DFT results

compound	symmetry	functional	crystallographic density Dx [g cm⁻³]	avg. NN distance rNN [angstrom]	lattice parameter along the a axis [angstrom]	cell length c [angstrom]	⟨d⟩ from the Cd site to its 6 NNs [angstrom]
Na₃CdF₆	R3	r2SCAN	3.508	2.174	5.698	14.92	2.143